First-principles data

compound & theory & remark & work of separation [J/m²] \\
\hline
fcc Cu(110)/orthorhombic PtO$_2$(010) stack & r²SCAN+rVV10 & this method failed a lab check: work of separation & 3.23 \\